Q: What does r2SCAN+rVV10 give for Cs2PdI4Br2 (Imm2)?
A: The net magnetic moment μ is 0.0 μB per atom.

Q: What does r²SCAN give for orthorhombic FeInNa<sub>2</sub>O<sub>4</sub> (Pmm2, no. 25)?
A: The volume per atom is 14 Å³/atom.

Q: What does r²SCAN give for ZrSnN2 (R-3m)?
A: The volume per atom is 14 Å³/atom.

Q: What does r²SCAN give for LaRhSi (P4/nmm)?
A: The net magnetic moment μ is 0.0 μB per atom.

Task: estimate the r2SCAN+rVV10 result for Ba2ZnBr3Cl3 (P3).
Answer: crystallographic density D<sub>x</sub> 4.67 g/cm3, energy relative to competing phases 83 meV/atom and cohesive energy 3.82 eV per atom

Q: What does HSE06 give for tetragonal H<sub>2</sub>Mg (I4<sub>1</sub>/amd, no. 141)?
A: The calculated energy gap is 4.6 eV.

Q: What does r2SCAN+rVV10 give for cubic LiLuNiSn (F-43m, no. 216)?
A: The formation energy is -0.6 eV per atom.

Q: What does r²SCAN give for monoclinic B<sub>3</sub>KNa<sub>2</sub>O<sub>6</sub> (Cc, no. 9)?
A: The electronic contribution to the dielectric constant is 2.35, the frequency of the lowest-lying optical mode is 72 cm^-1, the highest Γ-point phonon frequency including LO–TO splitting is 1568 cm^-1 and the 1/ε<sub>∞</sub> − 1/ε_0 is 0.286.

Task: estimate the r²SCAN result for tetragonal CuLa<sub>3</sub>Li<sub>4</sub> (P4/mmm, no. 123).
Answer: net magnetic moment μ 0.0 μB per atom

Task: estimate the r²SCAN result for monoclinic BaF<sub>2</sub>O<sub>5</sub>P<sub>2</sub> (C2, no. 5).
Answer: electronic contribution to the dielectric constant 2.47, lowest optical phonon frequency ω<sub>opt</sub>(Γ) 40 cm^-1 and highest Γ-point phonon frequency including LO–TO splitting 1327 cm^-1

Q: What does HSE06 give for NaScIn2F6 (Fm-3m)?
A: The calculated smallest valence-to-conduction band separation at the same k-point is 4.20 eV.

Q: What does r2SCAN+rVV10 give for orthorhombic BaHo<sub>2</sub>S<sub>4</sub> (Pnma, no. 62)?
A: The phonon mean-free-path at a normalised accumulated thermal conductivity of 0.5 at 300 K (Peierls–Boltzmann equation, r²SCAN) is 42.8 nm, the mean κ<sub>lat</sub> at 300 K with no phonon–isotope scattering (r2SCAN phonon BTE) is 3.69 W/(m·K), the Γ<sub>4ph</sub>/Γ<sub>total</sub> of heat-carrying phonons at 300 K (r2SCAN, BTE) is 4 % and the r2SCAN-BTE phonon thermal conductivity at 300 K, maximised over all directions is 5.55 W/(m·K).

Task: estimate the rev-vdW-DF2 result for rhombohedral Bi<sub>2</sub>Br<sub>2</sub>Ca (R-3m, no. 166).
Answer: volume per atom 36 Å³/atom

Task: estimate the r²SCAN result for Sr2YbIn2H2 (I4/mmm).
Answer: formation energy -0.6 eV per atom

Q: What does r²SCAN give for orthorhombic CaGa (Cmcm, no. 63)?
A: The volume per atom is 26 Å³/atom.

Q: What does r2SCAN+rVV10 give for orthorhombic K<sub>2</sub>P<sub>2</sub>Pd (Cmcm, no. 63)?
A: The net magnetic moment μ is 0.0 μB per atom.

Q: What does r2SCAN+rVV10 give for rhombohedral Br<sub>4</sub>CdNi (R-3m, no. 166)?
A: The volume per atom is 26 Å³/atom.

In the lab, INZr (Pmmn) shows a density of 5.31 g/cm³ (FeOCl type, X-ray density, X-ray powder diffraction).
Q: What does vdW-DF-cx give for α-INZr?
A: The crystallographic density D<sub>x</sub> is 5.36 g/cm3.

Task: estimate the HSE06 result for Rb2LuInF6 (R3).
Answer: calculated smallest valence-to-conduction band separation at the same k-point 5.27 eV

Q: What does r²SCAN give for tetragonal B<sub>2</sub>MoRe<sub>2</sub> (P4/mbm, no. 127)?
A: The crystallographic density D<sub>x</sub> is 14.61 g/cm3, the energy relative to competing phases is 238 meV/atom, the cohesive energy is 6.75 eV per atom and the electronic density of states at the Fermi level N(E<sub>F</sub>) is 0.51 per eV per atom.

Task: estimate the Boltzmann equation in PET-MAD (on a structure that the potential relaxed and DFT didn't) result for tetragonal F<sub>4</sub>Ni (I4<sub>1</sub>md, no. 109) (temperature: 300).
Answer: mean lattice thermal conductivity κ<sub>L</sub> at 300 K (BTE, machine learning potential) 9.80 W/(m·K), lattice contribution to the thermal conductivity at 300 K, maximum over all directions (Boltzmann transport, machine-learnt potential) 11.10 W/(m·K), lattice thermal conductivity along the least conductive direction at 300 K (BTE, machine-learned potential) 7.30 W/(m·K), ratio of κ<sub>L</sub> along the most conductive direction to that along the least conductive at 300 K (Boltzmann transport, ML interatomic potential) 1.52, average lattice thermal conductivity without isotope scattering at 300 K from the Boltzmann transport equation with a machine-learned interatomic potential 9.80 W/(m·K) and avg. phonon linewidth/frequency (300 K, BTE, ML potential) 1.5 %

Q: What does r²SCAN give for orthorhombic H<sub>2</sub>K<sub>2</sub>Pt (Fddd, no. 70)?
A: The net magnetic moment μ is 0.0 μB per atom.

Q: What does HSE06 give for monoclinic BiBr<sub>6</sub>Cs<sub>2</sub>Tl (P2<sub>1</sub>/c, no. 14)?
A: The calculated energy gap is 2.6 eV.

Task: estimate the r2SCAN+rVV10 result for HfSeI (P42/mmc).
Answer: formation energy -1.3 eV per atom